At the r²SCAN level, PdAgO2 [C2/m] shows a cell parameter a of 13.08 angstrom, a b-axis length of 3.031 angstrom and a length of lattice vector c of 6.172 angstrom.

According to r²SCAN, AuCuIn4 [P4/mmm] has a cell parameter a of 4.532 angstrom, a length of lattice vector c of 6.507 angstrom, a ρ of 8.945 g/cc, an average nearest-neighbour interatomic distance of 2.759 angstrom and a minimum distance between any two atoms of 2.743 angstrom.

At the r²SCAN level, substitutional N on the C site (N_{C}) in Si4C [C2] (1/8 substitution) shows a cell parameter a of 10.98 angstrom, a b-axis length of 4.978 angstrom, a length of lattice vector c of 7.835 angstrom, an average distance from the dopant site to its 4 nearest neighbors of 1.960 angstrom and a relative variation of the volume per atom of -0.515 %.

According to r²SCAN, substitutional Zn on the Ni site (Zn_{Ni}) in Nb2PtNi [P4/mmm] (1/8 substitution) has a cell parameter a of 3.893 angstrom, a length of lattice vector c of 4.028 angstrom, an average distance from the dopant site to its 12 nearest neighbors of 2.814 angstrom and a relative variation of the volume per atom of 0.686 %.

According to r²SCAN, substitutional Be on the Mg site (Be_{Mg}) in MgAs2 [I4122] (1/16 substitution) has a cell parameter a of 7.898 angstrom, a length of lattice vector c of 4.566 angstrom, an average distance from the dopant site to its 4 nearest neighbors of 2.419 angstrom and a relative variation of the volume per atom of -1.966 %.

According to HSE, CsLaPbF6 [P3] has a cell parameter a of 6.878 angstrom and a length of lattice vector c of 3.848 angstrom.

At the HSE level, substitutional Mg on the Zn site (Mg_{Zn}) (site 3 of 3) in Zn2SiO4-V [Imma] (1/8 substitution) shows a cell parameter a of 5.744 angstrom, a b-axis length of 11.49 angstrom, a length of lattice vector c of 8.392 angstrom, an average distance from the dopant site to its 6 nearest neighbors of 2.096 angstrom and a relative variation of the volume per atom of -0.417 %.

At the GGA-PBEsol level, substitutional Pt on the Fe site (Pt_{Fe}) in Ti3MnFe2 [P4/mmm] (x_Pt = 25%) shows a cell parameter a of 2.956 angstrom, a length of lattice vector c of 8.922 angstrom, an average distance from the dopant site to its 8 nearest neighbors of 2.627 angstrom and a relative variation of the volume per atom of 3.952 %.